Calculated properties

Within r2SCAN, WRuCoNi (Pmmm) (+3% biaxial strain in the (001) plane) is found to have a maximum first-shell Ni–neighbour separation r_max of 2.665 Å and an ε_zz (z normal to the (001) plane) of -3.007 %.
Nb5Cr (Cmmm, #65) (under biaxial strain of -3.6% in the (010) plane) was studied in PBEsol, where its mean atomic volume equals 16.2 Å³/atom.
Sr2MgSe3 (Immm, #71) was studied in PBEsol, where its lowest zone-center optical phonon frequency (negative if imaginary) equals -84.43 cm⁻¹, its direction-averaged optical dielectric constant equals 5.952, its onset energy of strong light absorption (abs. coeff. 10/μm) equals 3.042 eV, its optical reflectance for 589 nm light equals 23.43 %, its refractive index at 589 nm equals 2.876 and its extinction coefficient at 589 nm equals 0.013.
Within r²SCAN-L, Sc2SeP (P63/mmc, #194) is found to have a calculated band gap of 0.00 eV.
Au2CaSnSe2Te2 (C2) was studied in rev-vdW-DF2 (remark: doubtful: it relaxed to a cell whose proportions differ from the given one's by over 8%), where its hole effective mass (harmonic mean over directions) equals 0.541 m_0.
Cu2CdSiSTe2Se (Cm, #8) (shear strain of +1.2% between the [100] and [010] directions) was studied in evGW0@r²SCAN, where its calculated minimum vertical band gap equals 0.995 eV.
Within PBEsol, stannite-type Cu2CdGeTe4 (under 0.5 GPa pressure) is found to have a lowest zone-center optical phonon frequency (negative if imaginary) of 40.17 cm⁻¹.
Measurements on GeS2 (phase not stated) find a density of 3.01 g/cm³. GeS2 (P21) was studied in HSE06, where its mass density equals 2.937 g/cm³, its mean NN distance equals 2.227 Å, its cell length a equals 5.724 Å, its length of lattice vector b equals 10.12 Å, its unit cell dimension c equals 6.044 Å and its conventional-cell β equals 117.9 degrees.
Within PBEsol, Ti2NbAl5 (Pmmm, #47) is found to have a B_0 of 124 GPa.
KLiZnO2 (P3m1, #156) was studied in TPSS, where its calculated minimum vertical band gap equals 2.036 eV.
Within BEEF-vdW, TiCr2Mn (F-43m, #216) is found to have a lowest zone-center optical phonon frequency (negative if imaginary) of 257.2 cm⁻¹.
Na2SrSiO4 (I-42m) was studied in MACE-MPA-0 (machine-learned potential), where its formation energy equals -2.57 eV atom⁻¹.
ordered SnSe0.5S1.5 (R-3m, #166) was studied in HSE06 (remark: doubtful: it includes the strain energy of another functional's geometry), where its ΔE_mix vs. R-3m SnSe2 and R-3m SnS2 equals 4.823 meV atom⁻¹.
Y3FeNi2 (P4/mmm, #123) was studied in MACE-MPA-0 (machine-learned potential) (remark: without LO-TO splitting), where its highest phonon wavenumber at q = 0 (without LO–TO splitting) equals 160 cm⁻¹.
Within TPSS, CaLaZn4 (F-43m, #216) is found to have an electronic density of states near the Fermi level (within about 0.2 eV) of 0.513 states/eV per atom.
Within PBEsol, Ga3AlN2P2 (Cm) is found to have a formation energy of -0.41 eV atom⁻¹.